First-principles data

| formula | symmetry | case | functional | remark | result |
|---|---|---|---|---|---|
| trigonal ordered In₀.₅Ga₀.₅As₀.₅Sb₀.₅ | P3m1 | lead replacing indium, 1 in 9 | HSE06 | - | computed E_LUMO − E_HOMO 0.000 eV |
| monoclinic TaMo₁₀ | C2/m | - | PBEsol | without LO-TO splitting | highest Γ-point phonon frequency 256 1/cm |
| hexagonal ordered Mg₀.₅Zn₀.₅S₀.₅Se₀.₅(101̄0) | P6₃mc | 6.9 Å film | HSE06 | - | computed minimum direct band gap 3.343 eV |
| trigonal HfPtGe | P31m | - | rev-vdW-DF2 | doubtful: the cell's symmetry or starting geometry may have kept it from a lower structure | DOS within ~0.4 eV of E_F 0.391 states/eV per atom |
| tetragonal Y₂Ni₄Ga₃Si | P4̄m2 | neutral gallium-site vacancy (5-fold site), 30-atom cell, from the pure elements | PBEsol | - | formation enthalpy 2.4 eV |
| rhombohedral CsO₃Br(112̄0) | R3m | 16.1 Å film | MS1 | - | ionization potential (IP) 6.6 eV |
| tetragonal TiRh₂Sn | I4/mmm | manganese replacing titanium, 1 in 8 | optPBE-vdW | doubtful: it includes the strain energy of another functional's geometry | substitution energy E_sub 1.2 eV |
| rhombohedral NaSmSe₂(112̄0) | R3̄m | 8.4 Å film | PBEsol | - | magnetic moment per atom 1.2 μ_B/atom |
| SmCsSe2 | R-3m | - | PBEsol | - | magnetic moment per atom 1.2 μ_B/atom |
| orthorhombic copper molybdate(110) | Cmcm | 4.8 Å film | HSE06 | doubtful | surface energy σ 0.2 J/m2 |
| monoclinic ordered CuAlSTe₀.₂₅Se₀.₇₅ | Pm | - | HSE06 | - | average distance between Te and its 4 nearest neighbours 2.499 Å; average distance between Se and its 4 nearest neighbours 2.466 Å |
| cubic Y₃GaN | Pm3̄m | neutral gallium-site vacancy, 40-atom cell | PBEsol | - | DOS within ~0.4 eV of E_F 0.575 states/eV per atom |
| triclinic HfTi₄N | P1̄ | vanadium replacing titanium (14-fold site), 1 in 24 | PBEsol | - | a-axis length 5.168 Å; cell length b 5.610 Å; c-axis length 7.048 Å; avg. dopant–NN distance (2 neighbors) 1.998 Å; per-atom volume change ΔV/V_0 -0.644 % |
| rhombohedral ZrNb₃O₆ | R3̄ | molybdenum replacing niobium, 1 in 12 | r2SCAN+D3(BJ)-ATM | - | computed widest gap in the density of states around E_F 0.675 eV; computed E_LUMO − E_HOMO 0.675 eV |
| orthorhombic Li₃AgO₄ | Pmmm | - | optB88-vdW+U | - | DOS within ~0.4 eV of E_F 0.213 states/eV per atom |
| triclinic In₅AlPSb₅ | P1 | neutral antimony-site vacancy (site 2 of 5), 36-atom cell, from the pure elements | PBEsol | doubtful | formation enthalpy 2.5 eV |